Computed values

Within r2SCAN+D4, a sheet of GaCl in C2/m (4 layers) is found to have a CBM depth below vacuum of 3.97 eV. Within HSEsol, a (100) slab of tetragonal Ti2TaNbN4 (titanium tantalum niobium nitride) in I4/mmm (8.6 Å slab) is found to have an electronic density of states near the Fermi level (within about 0.2 eV) of 0.364 states/eV per atom. monoclinic Nb6Co2BiSb (niobium cobalt bismuth antimonide) in Pm was studied in hybrid DFT (HSE06), where its ΔEf equals 0.02 eV per atom. Within hybrid DFT (HSE06), a (001) slab of orthorhombic Cs2MnSnTe4 (cesium manganese tin telluride) in Fddd (19.0 Å slab) is found to have a max. atomic spin moment ms of 4.538 μB. tetragonal Rh-Sn compound RhSn4(001) in I4_1/acd (17.4 Å slab) was studied in DFT (PBEsol) (remark: doubtful), where its electronic density of states near the Fermi level (within about 0.2 eV) equals 0.337 states/eV per atom. hexagonal HfTa3C2 (hafnium tantalum carbide) in P6_3/mmc was studied in DFT (r2SCAN), where its electronic density of states near the Fermi level (within about 0.4 eV) equals 0.552 states/eV per atom. The (100) surface of LaCuS2 in Pnma (21.5 Å film) was studied in DFT (r2SCAN), where its ionization energy equals 5.06 eV. A (010) slab of monoclinic Li3AlGa2O6 (lithium aluminum gallium oxide) in Cm (13.8 Å slab) was studied in HSE12, where its CBM depth below vacuum equals 3.48 eV. Within DFT (PBEsol), monoclinic La8P4SeS2 in C2/m is found to have a volume per atom of 27.6 Å³ per atom. Within TM, cubic Pd-In compound PdIn2 in Fm-3m (remark: doubtful: it includes the strain energy of another functional's geometry) is found to have a ΔEf of -0.38 eV per atom. Within DFT (PBEsol), lithium on the gold site (next to 2 In and 4 Sn) in monoclinic Au-In-Sn compound Au4InSn5 in C2/m (1 out of 20) is found to have an electronic density of states near the Fermi level (within about 0.4 eV) of 0.397 states/eV per atom. Within v2-sregTM, trigonal MoReS2Te2 in P3m1 is found to have an electronic density of states near the Fermi level (within about 0.4 eV) of 0.493 states/eV per atom. Within SevenNet-l3i5 (machine-learned potential), BaLa3S4 in Cmmm is found to have a volume per atom of 27.0 Å³ per atom. Within DFT (r2SCAN), rhombohedral Co-Pd compound CoPd3(11-20) in R-3m (8.1 Å slab) is found to have a theoretical bandgap energy of 0.00 eV. A (10-11) slab of trigonal MgBe2N2 (magnesium beryllium nitride) in P-3m1 (6.8 Å slab) was studied in TASK, where its ionization energy equals 3.84 eV. hexagonal Co-Pd-Ni compound Co2PdNi(11-20) in P-6m2 (5.1 Å slab) was studied in DFT (PBEsol), where its total magnetic moment per atom equals 1.20 Bohr magnetons per atom. tetragonal Ba-Ca-Zn compound BaCa4Zn(110) in P4/mmm (8.1 Å slab) was studied in hybrid DFT (HSE06) (remark: doubtful: it includes the strain energy of another functional's geometry), where its surface energy γ equals 0.40 J/m^2. tetragonal Mg-Ga compound MgGa3 in I4/mmm was studied in DFT (LDA), where its electronic density of states near the Fermi level (within about 0.4 eV) equals 0.338 states/eV per atom. rhombohedral Na4InRh3Se8 (sodium indium rhodium selenide) in R-3m was studied in rev-vdW-DF2 (remark: doubtful: it includes the strain energy of another functional's geometry), where its mixing enthalpy with respect to R-3m NaRhSe2 and R-3m NaInSe2 equals 13.65 meV atom⁻¹. A (100)-cut slab of Ta-Al compound Ta2Al3 (thickness: approx. 9 Å) was studied in DFT (r2SCAN), where its electronic density of states near the Fermi level (within about 0.2 eV) equals 0.358 states/eV per atom. Within vdW-DF2, monoclinic Pb6S2SeTe3 in C2/m is found to have a theoretical bandgap energy of 0.67 eV. Within DFT (PBEsol), orthorhombic Nb-Pd compound Nb2Pd3 in Fmmm is found to have a theoretical bandgap energy of 0.00 eV. orthorhombic Be2Cu4Sn2PS7 in Ima2 (middle dopant pair) was studied in DFT (r2SCAN), where its minimum P–P separation equals 3.685 Å. monoclinic Ag-Au-Cu compound Ag7Au2Cu in Pm was studied in DFT (r2SCAN), where its theoretical bandgap energy equals 0.00 eV.